Computed values

Calculations on B₆LiMoNbV (space group Pnma) with r2SCAN yield a calculated energy band gap of 0.00 eV.
Calculations on NaPZn (space group P6₃/mmc) with r2SCAN yield a formation energy per atom of -0.55 eV/atom.
Calculations on Co₂IrMn (space group P4/mmm) with r2SCAN yield a magnetic moment of 2.17 μ_B/atom.
With r2SCAN, we obtain for the (331) surface plane of MnRu₂Ti (space group Fm3̄m) a work function of 4.25 eV.
With r2SCAN, we obtain for the (130) surface plane of C₄Sr₃Te (space group Immm) a surface energy σ of 0.34 J/m².
With r²SCAN+rVV10, we obtain for AlCuPY (space group Pmmn) a calculated energy band gap of 0.00 eV.
Measurements on MnS (α, Fm-3m) find an ordered moment of 5 μB (for Mn, low temperature, neutron diffraction). Calculations on MnS (space group P63/mmc) with r²SCAN+rVV10 yield a maximum local magnetic moment of 4.21 μ_B, a magnetic polarization J of 0.00 T and a ferromagnetic stabilization energy relative to the lowest competing magnetic order of -236 meV per magnetic atom.
With DD-r²SCANH with spin-orbit coupling, we obtain for Br₄NaTl (space group P2₁/c) a calculated energy band gap of 3.83 eV.